Simulation summary

crystal, space group, case, observed, theory, remark, result
Sc4GeTe3, Pm-3m, -, -, HSEsol, -, calculated band gap 0.0 eV
Ta₂O₅ (tantalum pentoxide), C2/m, [100] axis strained uniaxially by +1.2%, unstrained Ta2O5 (phase not stated): band gap 4.0 eV (approximate), mTASK, -, calculated band gap 4.4 eV
BaRa2Ga3Si3H3, R3, on the lattice of BaRa2Al3Si3H3, -, PET-MAD-S 1.6 (machine-learned potential), -, bulk modulus 42 GPa
CaMgMn₄O₁₀, Amm2, -, -, r2SCAN+rVV10, not the ground state, largest spin moment on one atom 2.372 μB
LaFeSi₂, Cmcm, -, -, PBEsol, -, volume 17 Å³/atom
Rb2Ga2As2O, C2/m, -, -, PBEsol, -, shear modulus (Hill average) 21.79 GPa; Young's modulus (Hill average) 53.42 GPa; median energy of the optical transitions 3.986 eV; Poisson's ratio (Hill average) 0.226; longitudinal speed of sound in a polycrystal 3.615 km/s
Ta₄Mo₃, I4/mmm, [100] axis strained uniaxially by +1%, -, revTPSS, -, "density of states within about 0.2 eV of the Fermi level 0.819 states/eV per atom; energy relative to the unstrained cell 0.994 meV/atom; uniaxial stress, positive in tension 2.265 GPa"
Cu3SbS4, P-43m, P-42m order, -, BLYP, doubtful: a label or description may not fit the structure that was computed, density of states within about 0.4 eV of the Fermi level 0.328 states/eV per atom